- amorphous SiO2 with 4.1 OH per nm², O atom (in C2H7O3Si; bonded to C and Si) of the adsorbed product of the step O-Si(OMe)3* + H2O → O-Si(OH)(OMe)2* + MeOH (earlier: Si(OMe)4 binds at O-H and loses OMe as MeOH), coverage 0.69 per nm²: r²SCAN ΔSCF on r²SCAN+rVV10 geometries (remark: its lab check passed, but had no case like this; one small patch, and a learned potential made the glass; the surface is metastable, as it has a lower form; the product may have lower forms) binding energy Eb of the oxygen 1s level with respect to the vacuum level of the surface without adsorbates (calibrated to one measured line) 538.02 eV, O 1s BE shift from the substrate signal -0.18 eV, ΔBE_initial(O 1s) vs. substrate peak -0.66 eV, final-state component of the O 1s CLS (referenced to the substrate line) 0.48 eV